First-principles data

Compound & Space group & System & Theory & Remark & Result & expt. \\
\hline
SrZnB2O5 & C2 & - & DFT-r2SCAN & - & heat of formation -2.6 eV per atom & - \\
KGaSb4 & Pnma & - & r2SCAN+rVV10 & - & magnetic moment 0.0 Bohr magnetons per atom & - \\
half-Heusler NiZnSb & - & - & DFT-r2SCAN & - & calculated electronic band gap 0.0 eV & - \\
ScWC2 (scandium tungsten carbide) & R-3m, #166 & - & DFT-r2SCAN & - & volumetric mass density 9.46 g/cm3; energy relative to the most stable decomposition products -18 meV/atom; atomisation energy per atom 7.28 eV per atom; electronic DOS g(E_F) 0.40 per eV per atom & - \\
Rh3Pb2S2 (rhodium lead sulfide) & C2/m, #12 & - & r2SCAN+rVV10, from the Fermi surface & - & directionally averaged Drude plasma energy 2.25 eV & - \\
monoclinic K3NaCr2O8 & - & - & DFT-r2SCAN & - & heat of formation -2.1 eV per atom & - \\
Nd2BiSb & R-3m & - & r2SCAN+rVV10 & - & heat of formation -1.3 eV per atom & - \\
Ti2VO4 & C2/m & temperature: 300 & Boltzmann equation in the hybrid HSE06 & - & mode-averaged phonon linewidth normalized by frequency at room temperature with the HSE06 hybrid functional 1.0 %; relative coherence contribution to the lattice thermal conductivity at room temperature (BTE, HSE06) 1.47 % & - \\
alpha-salt of tartar & - & - & DD-r2SCANH & - & calculated electronic band gap 8.1 eV & - \\
intermetallic V3Zn2 & I4/mmm, #139 & - & DFT-r2SCAN & - & mean atomic volume 14 A^3/atom & - \\
GeP2Se6 & R3, #146 & - & r2SCAN+rVV10 & - & magnetic moment 0.0 Bohr magnetons per atom & - \\
intermetallic Fe5Pt3 & Cmmm, #65 & - & DFT-r2SCAN & - & mean atomic volume 14 A^3/atom & - \\
Tb2RhAl3 & P63/mmc & - & DFT-r2SCAN & - & volumetric mass density 7.24 g/cm3; energy relative to the most stable decomposition products -3 meV/atom; electronic DOS g(E_F) 0.60 per eV per atom & - \\
Li2CaSiO4 (lithium calcium orthosilicate) & I-42m, #121 & - & r2SCANh & - & calculated electronic band gap 7.2 eV & - \\
BaSn3S4 (barium tin sulfide) & Pm, #6 & - & DFT-HSE06 & - & calculated smallest direct gap 1.28 eV; calculated E_gap with SO coupling 1.21 eV & - \\
Pb3SnTe4 (lead tin telluride) & P4/mmm, #123 & - & r2SCAN+rVV10 & - & heat of formation -0.4 eV per atom & - \\
Ag2CdSiS4 & Pc, #7 & temperature: 300 & Boltzmann equation in r2SCAN & - & average lattice thermal conductivity at room temperature from the Boltzmann transport equation with r2SCAN 0.51 W/m·K; 300 K lattice thermal conductivity (LTC) in the lowest-κ direction from r2SCAN Boltzmann transport calculations 0.48 W/m·K; κ_L anisotropy (max/min) at room temperature from the r²SCAN phonon BTE 1.16; average relative linewidth ⟨Γ/ω⟩ at room temperature from the r2SCAN phonon Boltzmann equation 5.86 %; proportion of κ_L due to wave-like phonon tunnelling at room temperature (Boltzmann equation, r2SCAN) 28.93 % & - \\
(01-13) AlSiCN surface & P3m1, #156 & - & DFT-r2SCAN & may be polar & surface energy σ 3.0 J m-2 & - \\
(010) intermetallic Sc2Cd3In3 surface & Pmmm, #47 & - & DFT-r2SCAN & - & surface energy σ 1.0 J m-2 & - \\
LiGeI3 & Cmc21, #36 & - & HSE06+D3 & - & magnetic moment 0.0 Bohr magnetons per atom & - \\
Mg2HgS3 & Fdd2 & - & DFT-r2SCAN & - & heat of formation -1.2 eV per atom & - \\
(101) intermetallic Pd5InAl2 surface & I4/mmm, #139 & - & DFT-r2SCAN & - & surface energy σ 1.5 J m-2 & - \\
half-Heusler zirconium nickel stannide & F-43m, #216 & - & Boltzmann equation in r2SCAN & - & proportion of κ_L due to wave-like phonon tunnelling at room temperature (Boltzmann equation, r2SCAN) 0.68 %; κ_L anisotropy (max/min) at room temperature from the r²SCAN phonon BTE 1.00; 300 K lattice thermal conductivity (LTC) in the lowest-κ direction from r2SCAN Boltzmann transport calculations 17.89 W/m·K; average relative linewidth ⟨Γ/ω⟩ at room temperature from the r2SCAN phonon Boltzmann equation 0.53 %; average lattice thermal conductivity at room temperature from the Boltzmann transport equation with r2SCAN 17.89 W/m·K; average lattice thermal conductivity at room temperature for a grain size of 20 nm (r2SCAN) 6.09 W/m·K & thermal conductivity 8.8 W/(m K) (half-Heusler, 298 K) \\
chalcopyrite CdSnP2 & I-42d & temperature: 900, bands: hse06, doping: 19 & Boltzmann transport at a constant relaxation time (r2SCAN's bands fitted to HSE06's, with spin-orbit coupling) & - & CRTA Seebeck coefficient α at 900 K for 10¹⁹ cm⁻³ electron doping -165 μV/K; m*_cond (10¹⁹ electrons/cm³, 900 K) 0.14 m_0; n-type complexity factor N_v*K* at 900 K and n = 10¹⁹ cm⁻³ 0.7; power factor S²σ at optimal electron doping at 900 K for a relaxation time of 10 fs 6.0 μW/(cm K²); best-axis power factor S²σ at optimal electron doping at 900 K for a relaxation time of 10 fs 6.0 μW/(cm K²); n-type PF_best/PF_worst at 900 K and the optimal doping for the best axis 1.0 & - \\